First-principles data

We ran r²SCAN+rVV10 on BaMg$_{4}$Ge$_{3}$ [P4/mmm] and found that its total magnetic moment per atom is 0.0 μB/atom.